Computed values

| compound | space group | method | ΔH$_f$ [eV atom⁻¹] |
|---|---|---|---|
| NiGaTe2 | R-3m | r2SCAN+rVV10 | -0.30 |
| RuO$_3$ (ruthenium trioxide) | Ama2, #40 | r2SCAN | -0.62 |
| KBi2ScHfOs2O12 | R3 | HSE06 | -1.80 |
| zirconium molybdenum nitride (Zr$_3$MoN$_5$) | P$\bar{1}$, #2 | HSE06 | -1.39 |
| Ni2ZrO4 | P-4m2 | r2SCAN+U | -2.29 |
| ScB$_3$S$_6$ | P$\bar{6}$, #174 | r2SCAN+rVV10 | -0.78 |
| ScSiBi4 | P4/nmm | r2SCAN+rVV10 | -0.08 |
| FeGa$_2$Sn intermetallic | I$\bar{4}$, #82 | r2SCAN | 0.00 |